First-principles data

Calculations on NH3 adsorbed on Ru(10-11) with rev-vdW-DF2 yield a zero-point energy change on adsorption of 0.1 eV, a net Bader charge on the adsorbate of 0.14 e, a work function change on adsorption (one adsorbate per 0.93 nm²) of -1.00 eV and a highest harmonic wavenumber of the adsorbate of 3445 cm-1.
With rev-vdW-DF2, we obtain for Al(N(CH3)2)(CH3)2 adsorbed on Mo(110) (remark: some starts fell apart, so it may be short-lived) a zero-point energy change on adsorption of -0.02 eV, a net Bader charge on the adsorbate of -0.24 e, a work function change on adsorption (one adsorbate per 1.12 nm²) of -0.69 eV and a highest harmonic wavenumber of the adsorbate of 3017 cm-1.
With rev-vdW-DF2, we obtain for MoOCl adsorbed on the Si-terminated (101̄1) surface of hexagonal MoSi₂ a zero-point energy change on adsorption of 0.05 eV, a net Bader charge on the adsorbate of -1.32 e, a work function change on adsorption (one adsorbate per 1.07 nm²) of -0.18 eV and a highest harmonic wavenumber of the adsorbate of 606 cm-1.
Calculations on CF₄* on Ir(211) with rev-vdW-DF2 yield a zero-point energy change on adsorption of 0.02 eV, a net Bader charge on the adsorbate of -0.04 e, a work function change on adsorption (one adsorbate per 1.09 nm²) of -0.03 eV and a highest harmonic wavenumber of the adsorbate of 1183 cm-1.